First-principles data

Calculations on orthorhombic CaV2O5 (Pmmn) with r²SCAN (remark: not the ground state) yield a largest spin moment on one atom of 0.780 μB.

Calculations on a slab cut parallel to the (11-20) plane of NiCuAl3 (thickness ≈ 8 Å, Co substituted for the outermost Al) with HSE06 yield a computed band gap of 0.0 eV.

Calculations on monoclinic SnSiGe2Se8 (C2) with MACE-MPA-0 (machine-learned potential) yield a shear modulus (Hill average) of 10.38 GPa, a Young's modulus (Hill average) of 25.93 GPa, a highest zone-centre vibration of the computed cell of 382.1 cm⁻¹, an energy of mixing from SnGe3Se8 and SnSi3Se8 in the C2 structure of 1.160 meV/atom, a Poisson's ratio (Hill average) of 0.249 and a longitudinal speed of sound in a polycrystal of 2.681 km/s.

With rSCAN, we obtain for an As_{O} center in Föppl-structure LiO (25% As-doped) (remark: doubtful) a net spin moment of the cell of 0.076 μB and a largest spin moment on one atom of 0.031 μB.

Calculations on orthorhombic FeNi4Al3 (Cmmm) with r²SCAN (remark: not the ground state; doubtful) yield a shear modulus (Hill average) of 71.73 GPa, a Young's modulus (Hill average) of 189.8 GPa, a highest zone-centre vibration of the computed cell of 375.2 cm⁻¹, an orbital moment of the most magnetic element of 0.034 μB, a Poisson's ratio (Hill average) of 0.323 and a longitudinal speed of sound in a polycrystal of 6.447 km/s.

Calculations on a (10-10)-oriented rhombohedral Mg3ZrCu4 surface (R-3m) (6.4 Å thick film) with HSE06 yield a work function of 3.5 eV.

With rVV10, we obtain for a sheet of VSnPt2Se8 (C2/m) (2 layers) a cleavage energy of 0.5 J/m².

Calculations on a neutral V_{As} center (site 2 of 6) in orthorhombic ordered In0.125Al0.875As (Pmm2) (32-atom simulation cell, with respect to the elemental phases) with r2SCAN+rVV10 yield a formation energy of 4.7 eV.

Calculations on a (010)-oriented orthorhombic In3Ga2As3Sb2 surface (Imm2) (6.5 Å thick film) with r²SCAN yield a mean distance to the nearest neighbour of 2.611 Å, a distance between the film's outermost nuclei of 5.197 Å and a shortest distance between two atoms of 2.455 Å.

With r²SCAN, we obtain for orthorhombic Pb4Sn2S2Te3Se (Amm2) a volume of 31 Å³ per atom.

Calculations on a (110)-oriented tetragonal SrH4N2 surface (I41/amd) (9.6 Å thick film) with PBEsol yield an ionization potential of 4.2 eV.

Calculations on a slab cut parallel to the (110) plane of W2IrRh (thickness ≈ 8 Å, Co substituted for the outermost Rh) with HSEsol (remark: doubtful) yield a work function of 4.7 eV.

With PBEsol, we obtain for rhombohedral CuFeSb (R3m) a formation energy of 0.1 eV per atom.

With r²SCAN, we obtain for a (001)-oriented cubic Co4AgSe8 surface (F-43m) (10.0 Å thick film) a density of states within about 0.2 eV of the Fermi level of 0.544 states/eV per atom.

Calculations on a neutral V_{S} center (site 1 of 2) in monoclinic Zn5S2SeTe2 (Cm) (30-atom supercell) with HSE06 yield a mean outward shift of the defect site's first shell of neighbours of -0.053 Å and a largest shift of a host atom of 1.014 Å.

Calculations on a Te_{Se} center in rhombohedral PtBi2Se (R-3m) (1 out of 7) with HSE06 yield a density of states within about 0.4 eV of the Fermi level of 0.416 states/eV per atom.

With AM05, we obtain for trigonal NbWCo4 (P-3m1) a density of states within about 0.4 eV of the Fermi level of 1.504 states/eV per atom.

With PBEsol, we obtain for a (001)-oriented monoclinic NiAuSn4 surface (P21/c) (6.6 Å thick film) a surface energy of 0.4 J/m².

With HSE06, we obtain for Zn2Cd2STe3 (Cmm2) a computed band gap of 1.5 eV.

With HSE06, we obtain for the (100) surface of SrAg2SbAs (P4/nmm) (6.9 Å film) (remark: doubtful: it includes the strain energy of another functional's geometry) a surface energy of 0.6 J/m².

With r2SCAN+SOC, we obtain for a Zr_{Nb} center in tetragonal Ti2NbSn (P42/mmc) (1 out of 8) a substitution energy of -0.1 eV.

Calculations on the (110) surface of Ti4Co5Ag (P4/mmm) (8.4 Å film) with PET-OMat-S (machine-learned potential) yield a surface energy of 1.7 J/m².

Calculations on an Al_{Ti} center in monoclinic TiS3 (P21/m) (1 out of 8) with optB88-vdW (remark: doubtful: it includes the strain energy of another functional's geometry) yield a substitution energy of 2.6 eV.

Calculations on a (100)-oriented orthorhombic Pd2Al surface (Pnma) (8.1 Å thick film) with MEAM (force field) yield a surface energy of 1.5 J/m².